DFT results

## Si: the Si(001) surface with 2 B, 1 P and 2 H added, and 2 Si removed, structure e93d5c
PBEsol results
E_rel (start = 0): 1.73 eV